First-principles data

* YRh4Al3 (space group R-3m): r2SCAN unscreened intraband plasma energy 3.97 eV, smallest eigenvalue of the unscreened plasma frequency tensor 2.86 eV, first (lowest) plasmon energy 17.14 eV, LSPR quality factor −ε′/ε″ (λ = 633 nm) 0.03, solar absorptance of an opaque sample 45 %, T_vis of a 10 nm film 26 %
* La3Sn (space group I4/mmm): r2SCAN unscreened intraband plasma energy 3.77 eV, smallest eigenvalue of the unscreened plasma frequency tensor 3.37 eV, first (lowest) plasmon energy 9.97 eV, LSPR quality factor −ε′/ε″ (λ = 633 nm) 0.34, solar absorptance of an opaque sample 36 %, T_vis of a 10 nm film 24 %